Computed values

crystal  case  theory  length of the C-N bond created by the reaction, measured in the product [Å]
TiN(100) (clean surface)  reaction Ru(dmbd)(CO)3 → RuC9H10O3* (in which its C bonds to the surface's N; Ru(dmbd)(CO)3 = tricarbonyl(2,3-dimethylbutadiene)ruthenium), 1.16 nm² cell  r2SCAN+rVV10  1.38